compound; symmetry; case; functional; CBM effective mass [m_e]; experiment
zinc-blende BeS; F-43m; pressure: 3 GPa; DFT-PBEsol; 0.35; -
HgMgSe2; P3m1; -; DFT-PBE; 0.05; -
GeMgN2; P3m1; -; mBJ; 0.23; -
cassiterite (O2Sn); -; under biaxial strain of -0.75% in the (001) plane; DFT-PBEsol; 0.17; unstrained O2Sn (P42/mnm): electron mass = 0.3 m_e (density-of-states)
Li3Sb; Fm-3m; -; DFT (LDA); 0.38; -
SnSi3O8; Immm; -; DFT-PBEsol; 0.34; -
BrI3Li4; Pm-3m; -; vdW-DF; 0.52; -
TeZn; F-43m; pressure: 0.5 GPa; GLLB-SC; 0.10; TeZn (cubic, F-43m) at ambient pressure: electron mass = 0.122 m_e
hexagonal Li3P; -; (11-20) biaxial strain, ε∥ = +2%, ε⊥ = 0; DFT-PBE; 0.30; -
half-Heusler NiSiTi; -; -; DFT-PBE; 0.89; -
Al3AsSb2; P3m1; ε_[0001] = -1.5%, uniaxial; WC; 0.11; -
Li2O; Fm-3m; -; DFT-PBEsol; 0.51; -
FLi; Fm-3m; pressure: 12 GPa; GLLB-SC; 0.97; -
antifluorite Rb2Se; -; -; DFT-PBEsol; 0.31; -
AsGaPSc; P3m1; -; PW91; 0.09; -
antifluorite Rb2S; -; under biaxial strain of +1.6% in the (001) plane; PBE+D3(BJ); 0.34; -